First-principles data

Crystal; Space group; Case; Method; Remark; Result
Al3Ga2N5; R-3m, #166; Si on the Ga site (Si_Ga), x_Si = 16.7%; DFT-PBEsol; -; "lattice constant a 2.913 Å; lattice constant c 35.69 Å; mean distance from the doped site to its 6 nearest neighbours 1.967 Å; change in volume per atom 0.104 %"
Y2Sc4AlInN8; P-1, #2; -; PW91; -; hole mass (harmonic mean over directions) 0.499 m_e
MnSbS2Br; C2/m; -; DFT-PBEsol; -; net magnetic moment 1.00 μB per atom
HfZrSe4; C2/m; sheet, 1 layer; PBE+D3(BJ); -; calculated band gap 0.39 eV
MnFeNi2; P4mm, #99; -; MEAM (force field); -; "elastic constant C44 76.44 GPa; Poisson's ratio (Hill average) 0.340; longitudinal speed of sound in a polycrystal 5.475 km/s; transverse speed of sound in a polycrystal 2.698 km/s; elastic Debye temperature 398.8 K"
CuPt-ordered Ga2AsSb(11-20) surface; R3m, #160; 8.5 Å thick; PBE+D3(BJ); doubtful: it includes the strain energy of another functional's geometry; surface energy 0.66 J/m²
rhombohedral BN; -; two-dimensional crystal, 1L nanosheet; DFT (LDA); -; ionization potential 6.22 eV
SiSeS; -; two-dimensional crystal; DFT-PBEsol; -; electron affinity 3.30 eV
Zr2S2TeSe; -; two-dimensional crystal; DFT-PBE; -; work function 4.99 eV
ScTaB4; Pmmm; Hf substituting for Sc, 1 in 4; RPBE; doubtful: it includes the strain energy of another functional's geometry; substitution energy 0.15 eV
LiCoPO4(100) surface; I-4, #82; 9.5 Å thick; DFT-PBEsol; -; "mean distance to the nearest neighbour 1.646 Å; distance between the film's outermost nuclei 8.861 Å; shortest distance between two atoms 1.534 Å"
Pt2GeSi; Pmc2_1, #26; As on the Ge site (As_Ge), sublattice concentration 1/8; DFT-PBEsol; -; substitution energy 0.80 eV
rock-salt LiBr; Fm-3m; neutral Li vacancy, 54-atom cell, Br-rich; r2SCAN+D3(BJ); doubtful: it includes the strain energy of another functional's geometry; formation energy 0.79 eV
PtHgIn; P3m1; Si substituting for In (site 3 of 3), 1 in 12; DFT-PBEsol; -; "lattice constant a 4.515 Å; lattice constant c 10.86 Å; mean distance from the doped site to its 4 nearest neighbours 2.457 Å; change in volume per atom -1.112 %"
ZrTiSi2(010) surface; Pmc2_1, #26; 10.4 Å thick; RPBE; -; density of states within about 0.2 eV of the Fermi level 0.735 states/eV per atom
Cd2Zn2S3Se; Pm, #6; -; PET-OMat-S (machine-learned potential); -; formation energy -0.69 eV per atom